Within r²SCAN, Hf2Co3Si4 (Cmce) is found to have an interband part of Im ε(ω) at a photon energy of 0.5 eV of 53, an interband part of Im ε(ω) at a photon energy of 0.75 eV of 34, an interband part of Im ε(ω) at a photon energy of 1 eV of 31, an interband part of Im ε(ω) at a photon energy of 1.25 eV of 29, an interband part of Im ε(ω) at a photon energy of 1.5 eV of 22 and an interband part of Im ε(ω) at a photon energy of 2 eV of 15.

tetragonal Mg2TiRh4Ge (P4/mmm) was studied in r²SCAN, where its interband part of Im ε(ω) at a photon energy of 3 eV equals 18 and its interband part of Im ε(ω) at a photon energy of 5 eV equals 9.3.

cubic Y3GaO (Pm-3m) was studied in r²SCAN, where its interband part of Im ε(ω) at a photon energy of 3 eV equals 8.6 and its interband part of Im ε(ω) at a photon energy of 5 eV equals 7.4.

cubic YAgAu2 (Fm-3m) was studied in r²SCAN, where its interband part of Im ε(ω) at a photon energy of 3 eV equals 3.6 and its interband part of Im ε(ω) at a photon energy of 5 eV equals 6.8.

Within r²SCAN, Sr3In2Ga3 (Cmcm) is found to have an interband part of Im ε(ω) at a photon energy of 0.5 eV of 28, an interband part of Im ε(ω) at a photon energy of 0.75 eV of 21, an interband part of Im ε(ω) at a photon energy of 1 eV of 20, an interband part of Im ε(ω) at a photon energy of 1.25 eV of 23, an interband part of Im ε(ω) at a photon energy of 1.5 eV of 28 and an interband part of Im ε(ω) at a photon energy of 2 eV of 26.

Within r²SCAN, cubic Dy3InC (Pm-3m) is found to have an interband part of Im ε(ω) at a photon energy of 3 eV of 16 and an interband part of Im ε(ω) at a photon energy of 5 eV of 6.5.

Pd6Cu5Zn (Cmmm) was studied in r²SCAN, where its interband part of Im ε(ω) at a photon energy of 3 eV equals 9.6 and its interband part of Im ε(ω) at a photon energy of 5 eV equals 5.5.

Within r²SCAN, hexagonal LiAuSn (P63/mmc) is found to have an interband part of Im ε(ω) at a photon energy of 3 eV of 11 and an interband part of Im ε(ω) at a photon energy of 5 eV of 3.1.

monoclinic Sc3Hf2NbN6 (C2/m) was studied in r²SCAN, where its interband part of Im ε(ω) at a photon energy of 3 eV equals 2.1 and its interband part of Im ε(ω) at a photon energy of 5 eV equals 5.6.

YCo2RhSi2 (Imma) was studied in r²SCAN, where its interband part of Im ε(ω) at a photon energy of 0.5 eV equals 41, its interband part of Im ε(ω) at a photon energy of 0.75 eV equals 39, its interband part of Im ε(ω) at a photon energy of 1 eV equals 30, its interband part of Im ε(ω) at a photon energy of 1.25 eV equals 35, its interband part of Im ε(ω) at a photon energy of 1.5 eV equals 31 and its interband part of Im ε(ω) at a photon energy of 2 eV equals 18.

Within r²SCAN, antiferrodistortive EuTiO3 is found to have an interband part of Im ε(ω) at a photon energy of 0.5 eV of 27, an interband part of Im ε(ω) at a photon energy of 0.75 eV of 15, an interband part of Im ε(ω) at a photon energy of 1 eV of 6.4, an interband part of Im ε(ω) at a photon energy of 1.25 eV of 3.3, an interband part of Im ε(ω) at a photon energy of 1.5 eV of 2.5 and an interband part of Im ε(ω) at a photon energy of 2 eV of 1.2.

tetragonal Ce2Ni3BeSi4 (P-4m2) was studied in r²SCAN, where its interband part of Im ε(ω) at a photon energy of 0.5 eV equals 39, its interband part of Im ε(ω) at a photon energy of 0.75 eV equals 31, its interband part of Im ε(ω) at a photon energy of 1 eV equals 38, its interband part of Im ε(ω) at a photon energy of 1.25 eV equals 39, its interband part of Im ε(ω) at a photon energy of 1.5 eV equals 26 and its interband part of Im ε(ω) at a photon energy of 2 eV equals 16.

tetragonal AgAu5Zn (P4/mmm) was studied in r²SCAN, where its interband part of Im ε(ω) at a photon energy of 0.5 eV equals 103, its interband part of Im ε(ω) at a photon energy of 0.75 eV equals 47, its interband part of Im ε(ω) at a photon energy of 1 eV equals 32, its interband part of Im ε(ω) at a photon energy of 1.25 eV equals 15, its interband part of Im ε(ω) at a photon energy of 1.5 eV equals 8.2 and its interband part of Im ε(ω) at a photon energy of 2 eV equals 3.5.

Within r²SCAN, rhombohedral Pt2CuIn4 (R-3m) is found to have an interband part of Im ε(ω) at a photon energy of 3 eV of 13 and an interband part of Im ε(ω) at a photon energy of 5 eV of 4.9.

hexagonal Y3Mg3RhIrCu (P-6) was studied in r²SCAN, where its interband part of Im ε(ω) at a photon energy of 0.5 eV equals 89, its interband part of Im ε(ω) at a photon energy of 0.75 eV equals 50, its interband part of Im ε(ω) at a photon energy of 1 eV equals 40, its interband part of Im ε(ω) at a photon energy of 1.25 eV equals 38, its interband part of Im ε(ω) at a photon energy of 1.5 eV equals 24 and its interband part of Im ε(ω) at a photon energy of 2 eV equals 19.

Within r²SCAN, monoclinic Pd4Pt3Cu2 (C2/m) is found to have an interband part of Im ε(ω) at a photon energy of 3 eV of 11 and an interband part of Im ε(ω) at a photon energy of 5 eV of 5.0.

Within r²SCAN+rVV10, AuSb5 (C2/m) is found to have an interband part of Im ε(ω) at a photon energy of 0.5 eV of 141, an interband part of Im ε(ω) at a photon energy of 0.75 eV of 118, an interband part of Im ε(ω) at a photon energy of 1 eV of 99, an interband part of Im ε(ω) at a photon energy of 1.25 eV of 56, an interband part of Im ε(ω) at a photon energy of 1.5 eV of 36 and an interband part of Im ε(ω) at a photon energy of 2 eV of 17.

Within r²SCAN, monoclinic Sr2Cu3Si2 (C2/m) is found to have an interband part of Im ε(ω) at a photon energy of 0.5 eV of 40, an interband part of Im ε(ω) at a photon energy of 0.75 eV of 24, an interband part of Im ε(ω) at a photon energy of 1 eV of 21, an interband part of Im ε(ω) at a photon energy of 1.25 eV of 20, an interband part of Im ε(ω) at a photon energy of 1.5 eV of 19 and an interband part of Im ε(ω) at a photon energy of 2 eV of 13.

Within r²SCAN, orthorhombic Y2ScCuAl3Ge2 (Amm2) is found to have an interband part of Im ε(ω) at a photon energy of 0.5 eV of 27, an interband part of Im ε(ω) at a photon energy of 0.75 eV of 18, an interband part of Im ε(ω) at a photon energy of 1 eV of 17, an interband part of Im ε(ω) at a photon energy of 1.25 eV of 28, an interband part of Im ε(ω) at a photon energy of 1.5 eV of 34 and an interband part of Im ε(ω) at a photon energy of 2 eV of 24.

cubic TiTa3N4 (Pm-3m) was studied in r²SCAN, where its interband part of Im ε(ω) at a photon energy of 3 eV equals 2.0 and its interband part of Im ε(ω) at a photon energy of 5 eV equals 4.0.

Within r²SCAN, HfTiCuAu (P4mm) is found to have an interband part of Im ε(ω) at a photon energy of 3 eV of 15 and an interband part of Im ε(ω) at a photon energy of 5 eV of 7.5.

Within r²SCAN, Ni8Si2P (C2/m) is found to have an interband part of Im ε(ω) at a photon energy of 3 eV of 12 and an interband part of Im ε(ω) at a photon energy of 5 eV of 8.0.

tetragonal Ca2MgAl (P4/mmm) was studied in r²SCAN, where its interband part of Im ε(ω) at a photon energy of 3 eV equals 7.4 and its interband part of Im ε(ω) at a photon energy of 5 eV equals 2.2.

TbIr2Si2 (I4/mmm) was studied in r²SCAN, where its interband part of Im ε(ω) at a photon energy of 3 eV equals 11 and its interband part of Im ε(ω) at a photon energy of 5 eV equals 9.1.

Within r²SCAN, TiAl (Cmcm) is found to have an interband part of Im ε(ω) at a photon energy of 0.5 eV of 39, an interband part of Im ε(ω) at a photon energy of 0.75 eV of 28, an interband part of Im ε(ω) at a photon energy of 1 eV of 26, an interband part of Im ε(ω) at a photon energy of 1.25 eV of 22, an interband part of Im ε(ω) at a photon energy of 1.5 eV of 21 and an interband part of Im ε(ω) at a photon energy of 2 eV of 18.

tetragonal WRhPdPt (P4mm) was studied in r²SCAN, where its interband part of Im ε(ω) at a photon energy of 3 eV equals 20 and its interband part of Im ε(ω) at a photon energy of 5 eV equals 7.3.

Within r²SCAN, hexagonal Ba3HfIr2O9 (P63/mmc) is found to have an interband part of Im ε(ω) at a photon energy of 3 eV of 0.56 and an interband part of Im ε(ω) at a photon energy of 5 eV of 3.2.

Within r²SCAN, tetragonal NbAu (P4/mmm) is found to have an interband part of Im ε(ω) at a photon energy of 3 eV of 14 and an interband part of Im ε(ω) at a photon energy of 5 eV of 7.6.

Within r²SCAN, orthorhombic Mg2Ni3Si2 (Pmma) is found to have an interband part of Im ε(ω) at a photon energy of 3 eV of 9.1 and an interband part of Im ε(ω) at a photon energy of 5 eV of 6.7.

Within r²SCAN+rVV10, Ti3TaS8 (R-3m) is found to have an interband part of Im ε(ω) at a photon energy of 3 eV of 3.3 and an interband part of Im ε(ω) at a photon energy of 5 eV of 8.7.

Within r²SCAN, Hf2PtGe2 (C2/m) is found to have an interband part of Im ε(ω) at a photon energy of 0.5 eV of 40, an interband part of Im ε(ω) at a photon energy of 0.75 eV of 40, an interband part of Im ε(ω) at a photon energy of 1 eV of 36, an interband part of Im ε(ω) at a photon energy of 1.25 eV of 26, an interband part of Im ε(ω) at a photon energy of 1.5 eV of 24 and an interband part of Im ε(ω) at a photon energy of 2 eV of 20.

Within r²SCAN+rVV10, tetragonal AcSbS (P4/nmm) is found to have an interband part of Im ε(ω) at a photon energy of 0.5 eV of 0.37, an interband part of Im ε(ω) at a photon energy of 0.75 eV of 0.85, an interband part of Im ε(ω) at a photon energy of 1 eV of 14, an interband part of Im ε(ω) at a photon energy of 1.25 eV of 8.6, an interband part of Im ε(ω) at a photon energy of 1.5 eV of 4.2 and an interband part of Im ε(ω) at a photon energy of 2 eV of 2.9.